Computed values

rigid-ion Morse (force field) gives ZnZrO₃ in R3c (remark: without LO-TO splitting) a top optical phonon of 866 cm-1.
PET-OMat-S (machine-learned potential) gives WMoGe₂Si₂ in C2/m (remark: without LO-TO splitting) a top optical phonon of 364 cm-1.
PBE+D3(BJ) predicts that ScNbN₂Br₂ in Pmm2 (remark: without LO-TO splitting) has a top optical phonon of 646 cm-1.
PBE predicts that ZnSiN2 in R3m (remark: without LO-TO splitting) has a top optical phonon of 985 cm-1.
PET-MAD-S 1.6 (machine-learned potential) predicts that MoSiC₂ in P6₃mc (remark: without LO-TO splitting) has a top optical phonon of 764 cm-1.
PET-OMAD-S (machine-learned potential) gives ordered Si₁.₅Ge₀.₅C in I-4m2 (remark: without LO-TO splitting) a top optical phonon of 734 cm-1.
SevenNet-l3i5 (machine-learned potential) predicts that WMnCo₂P₂ in Pmn2₁ (remark: without LO-TO splitting) has a top optical phonon of 422 cm-1.
LDA predicts that Ni₂P₂S₃Te₃ in Cm (remark: without LO-TO splitting) has a top optical phonon of 514 cm-1.